Calculations on C6H5NO3 (P21/m) (at 1 GPa) with optB86b-vdW yield a hole mass (harmonic mean over directions) of 2.301 m_e.
Calculations on trigonal VMo3Se3Te5 (P3m1) with PBEsol+DMFT yield a calculated band gap of 0.00 eV.
Calculations on Ba2LaIrO6 (C2/m) (+1% biaxial strain in the (001) plane) with CHGNet 0.3.0 (machine-learned potential) yield a volume of 16.3 Å³/atom.
Calculations on tetragonal AlRh6Zr (P4/mmm) with r2SCAN yield a lattice constant a of 5.489 Å, a lattice constant c of 3.847 Å, a density of 10.54 g/cm³, a mean distance to the nearest neighbour of 2.683 Å, a shortest distance from Rh to its first shell of neighbours of 2.643 Å and a longest distance from Rh to its first shell of neighbours of 2.847 Å.
With TM, we obtain for Pb6Si3C (I-4m2) (remark: doubtful) a density of states within about 0.2 eV of the Fermi level of 0.438 states/eV per atom.
With SOGGA11, we obtain for tetragonal Sn5SSe3Te (I4mm) (uniaxial strain ε = -2% along [001]) a volume of 25.7 Å³/atom.
Calculations on tetragonal HgCdMg2Se4 (I-42m) with PBEsol yield an electron effective mass of 0.11 m_e.
Calculations on monoclinic Sn2Ge2As3P (C2) with MACE-MPA-0 (machine-learned potential) yield a volume of 25.9 Å³/atom.
With HSE06+D3, we obtain for C6H14N4O6 (P21/c) (+1.5% biaxial strain in the (100) plane) (remark: doubtful) an electron effective mass of 7.20 m_e.
With PBEsol, we obtain for hexagonal Al5Mo (P6322) a formation energy of -0.24 eV/atom.
With HSE06+D3, we obtain for monoclinic CH8AsN3O4 (P21/c) (under 8 GPa pressure) a calculated smallest direct gap of 5.760 eV.
Calculations on trigonal Cu2Ni2NbTi (P-3m1) with PBEsol yield a density of states within about 0.2 eV of the Fermi level of 0.971 states/eV per atom.
With optB88-vdW, we obtain for Mg2SnSiN4 (I-42m) (at 4.5 GPa) an electron effective mass of 0.26 m_e.
Calculations on rhombohedral AlRu4Hf3 (R-3m) with HSE06 yield a lowest optical phonon at the zone centre (negative if imaginary) of 115.0 cm⁻¹.
With SCAN, we obtain for rhombohedral SnY4Mg3 (R-3m) (remark: doubtful: it includes the strain energy of another functional's geometry) a formation energy of -0.35 eV/atom.
Calculations on monoclinic Hg3Mg2CaO6 (C2/m) with DD-RSH-CAM+SOC yield a calculated band gap of 4.49 eV.
With PET-OMAD-S (machine-learned potential), we obtain for rhombohedral SnCd4Se2Te3 (R3m) (remark: without LO-TO splitting) a highest zone-center phonon of 146 cm-1.
Calculations on monoclinic Ti2LuYO7 (C2) with MACE-MPA-0 (machine-learned potential) yield a formation energy of -3.53 eV/atom.
With r2SCAN, we obtain for hexagonal AgCuTi (P6/mmm) a density of 8.039 g/cm³, a mean distance to the nearest neighbour of 2.513 Å, a lattice constant a of 4.477 Å, a lattice constant c of 10.44 Å and a mean distance from the Ag site to its 11 nearest neighbours of 2.796 Å.
Calculations on monoclinic ordered GeSe0.5Te0.5 (Cm) with MACE-MPA-0 (machine-learned potential) (remark: doubtful: it includes the strain energy of another functional's geometry) yield an energy relative to the R3m order with 40% unlike pairs of -10.56 meV/atom.
With r2SCAN, we obtain for tetragonal ordered Si0.125Ge0.875 (P-4m2) (under 3 GPa pressure) (remark: doubtful) an electron effective mass of 0.26 m_e.
With MACE-MPA-0+D3(BJ) (machine-learned potential), we obtain for rhombohedral Zn2Hg2CdSe5 (R3m) (remark: without LO-TO splitting) a highest zone-center phonon of 219 cm-1.
Calculations on YAgCuPb (F-43m) with r2SCAN yield a lattice constant a of 6.924 Å, a density of 9.354 g/cm³ and a mean distance to the nearest neighbour of 2.998 Å.
With MACE-MPA-0 (machine-learned potential), we obtain for orthorhombic Pd2BaSi (Pmmn) a volume of 23.5 Å³/atom.